First-principles data

Crystal & Symmetry & System & Theory & Result \\
\hline
AlB2-type HfB$_{2}$ & - & - & DFT-PBE & mean density of states in a window of roughly ±0.4 eV centred on E$_{F}$ 0.089 states/eV per atom \\
Fe$_{4}$Cr(100) surface & No. 12 & thickness t = 11.4 Å & MEAM (force field) & surface energy σ 2.4 J/m² \\